{"formula": "Cs2ScInTe4", "sg": "C2", "xc": "PET-OMat-S (machine-learned potential)", "bulk modulus [GPa]": 9}
{"formula": "SnHfV2S8", "sg": "P2/m", "xc": "PBEsol+DMFT", "largest lasting moment of a d shell in the paramagnet [μB]": 1.140, "largest instantaneous moment of a d shell [μB]": 1.986, "mass enhancement of the quasiparticles": 1.846}